adlayer of chd on Al-terminated RuAl(100), 1.07 nm² cell, chd: 1,3-cyclohexadiene
functional: optB88-vdW//rev-vdW-DF2
remark: not checked against measurements; a forced packing, past saturation
average adsorption energy per adsorbate at a coverage of 3.7 nm⁻² (negative if bound): -1.06 eV

an adlayer of NO on Ni/Si-terminated NiSi(111), 1.16 nm² cell
functional: optB88-vdW//rev-vdW-DF2
remark: not checked against measurements; the surface itself rearranges; lies above a mixture of thinner and denser layers in rev-vdW-DF2
average adsorption energy per adsorbate at a coverage of 6.0 nm⁻² (negative if bound): -2.39 eV

an adlayer of CH3 on Si-terminated IrSi(011) (axes b < a < c), 1.57 nm² cell
functional: optB88-vdW//rev-vdW-DF2
remark: not checked against measurements; the surface itself rearranges; a forced packing, past saturation
average adsorption energy per adsorbate at a coverage of 12.7 nm⁻² (negative if bound): -1.45 eV

an adlayer of PhEt on Mo(321), 1.67 nm² cell, PhEt: ethylbenzene
functional: r2SCAN+rVV10//rev-vdW-DF2
remark: not checked against measurements
average adsorption energy per adsorbate at a coverage of 0.6 nm⁻² (negative if bound): -2.97 eV
average adsorption energy per adsorbate at a coverage of 1.2 nm⁻² (negative if bound): -2.99 eV
average adsorption energy per adsorbate at a coverage of 1.8 nm⁻² (negative if bound): -2.96 eV
average adsorption energy per adsorbate at a coverage of 2.4 nm⁻² (negative if bound): -2.59 eV

NO adsorbed on Ru(0001), 1.02 nm² cell
functional: r2SCAN+rVV10//rev-vdW-DF2
average adsorption energy per adsorbate at a coverage of 1.0 nm⁻² (negative if bound): -2.90 eV
average adsorption energy per adsorbate at a coverage of 3.9 nm⁻² (negative if bound): -2.80 eV
average adsorption energy per adsorbate at a coverage of 7.9 nm⁻² (negative if bound): -2.70 eV
average adsorption energy per adsorbate at a coverage of 9.8 nm⁻² (negative if bound): -2.67 eV
average adsorption energy per adsorbate at a coverage of 11.8 nm⁻² (negative if bound): -2.64 eV
average adsorption energy per adsorbate at a coverage of 13.8 nm⁻² (negative if bound): -2.52 eV

adlayer of iPr-dad on Al/Co-terminated CoAl(110), 1.6 nm² cell, iPr-dad: 1,4-diisopropyl-1,4-diazabutadiene
functional: r2SCAN+rVV10//rev-vdW-DF2
remark: not checked against measurements; the slab's lower magnetic state isn't used
average adsorption energy per adsorbate at a coverage of 0.6 nm⁻² (negative if bound): -3.46 eV
average adsorption energy per adsorbate at a coverage of 1.3 nm⁻² (negative if bound): -3.50 eV
average adsorption energy per adsorbate at a coverage of 1.9 nm⁻² (negative if bound): -3.16 eV

an adlayer of C6H6 on Si-terminated Mo5Si3(110), 1.68 nm² cell
functional: optB88-vdW//rev-vdW-DF2
remark: not checked against measurements
average adsorption energy per adsorbate at a coverage of 4.2 nm⁻² (negative if bound): -0.65 eV

PF3 adsorbed on Co(0001), 0.85 nm² cell
functional: rev-vdW-DF2
remark: not checked against measurements; at best metastable in rev-vdW-DF2; a forced packing, past saturation
average adsorption energy per adsorbate at a coverage of 7.1 nm⁻² (negative if bound): -0.43 eV

an adlayer of NO on Pt(111), 1.29 nm² cell
functional: optB88-vdW//rev-vdW-DF2
average adsorption energy per adsorbate at a coverage of 12.4 nm⁻² (negative if bound): -1.38 eV

NO/HfN(100), Hf/N-terminated surface, 1.03 nm² cell
functional: RPBE//rev-vdW-DF2
remark: not checked against measurements; the surface itself rearranges; the program warned about an electronic state; may be far too high, as forms that rebuild the surface were set aside
average adsorption energy per adsorbate at a coverage of 8.8 nm⁻² (negative if bound): -1.57 eV

an adlayer of cod on Ir(211), 1.09 nm² cell, cod: 1,5-cyclooctadiene
functional: r2SCAN+rVV10//rev-vdW-DF2
remark: not checked against measurements
average adsorption energy per adsorbate at a coverage of 0.9 nm⁻² (negative if bound): -3.78 eV
average adsorption energy per adsorbate at a coverage of 1.8 nm⁻² (negative if bound): -3.51 eV
average adsorption energy per adsorbate at a coverage of 2.7 nm⁻² (negative if bound): -2.83 eV

CO adlayer on the Ru/Si-terminated RuSi(110) surface (CsCl structure), 0.97 nm² cell
functional: r2SCAN+rVV10//rev-vdW-DF2
remark: not checked against measurements; a forced packing, past saturation
average adsorption energy per adsorbate at a coverage of 13.4 nm⁻² (negative if bound): -0.91 eV
average adsorption energy per adsorbate at a coverage of 14.4 nm⁻² (negative if bound): -0.75 eV

Mo/N-terminated β-Mo2N(001) with an adsorbed layer of C6H6, 1.62 nm² cell
functional: RPBE//rev-vdW-DF2
remark: not checked against measurements
average adsorption energy per adsorbate at a coverage of 0.6 nm⁻² (negative if bound): -0.94 eV
average adsorption energy per adsorbate at a coverage of 1.2 nm⁻² (negative if bound): -0.88 eV
average adsorption energy per adsorbate at a coverage of 1.9 nm⁻² (negative if bound): -0.78 eV
average adsorption energy per adsorbate at a coverage of 2.5 nm⁻² (negative if bound): -0.33 eV

CO/RhAl(110), Al/Rh-terminated surface, 1.01 nm² cell
functional: r2SCAN+rVV10//rev-vdW-DF2
remark: not checked against measurements; a forced packing, past saturation
average adsorption energy per adsorbate at a coverage of 12.9 nm⁻² (negative if bound): -1.13 eV
average adsorption energy per adsorbate at a coverage of 13.8 nm⁻² (negative if bound): -0.99 eV
average adsorption energy per adsorbate at a coverage of 15.8 nm⁻² (negative if bound): -0.77 eV

overlayer of AlF on Al-terminated Al3Ta(110), 1.4 nm² cell
functional: optB88-vdW//rev-vdW-DF2
remark: not checked against measurements
average adsorption energy per adsorbate at a coverage of 0.7 nm⁻² (negative if bound): -1.19 eV
average adsorption energy per adsorbate at a coverage of 10.8 nm⁻² (negative if bound): -1.75 eV

adlayer of cod on Si-terminated PtSi(011) (axes b < a < c), 1.58 nm² cell, cod: 1,5-cyclooctadiene
functional: optB88-vdW//rev-vdW-DF2
remark: not checked against measurements
average adsorption energy per adsorbate at a coverage of 0.6 nm⁻² (negative if bound): -1.96 eV
average adsorption energy per adsorbate at a coverage of 1.9 nm⁻² (negative if bound): -2.05 eV
average adsorption energy per adsorbate at a coverage of 2.5 nm⁻² (negative if bound): -2.10 eV
average adsorption energy per adsorbate at a coverage of 3.2 nm⁻² (negative if bound): -1.71 eV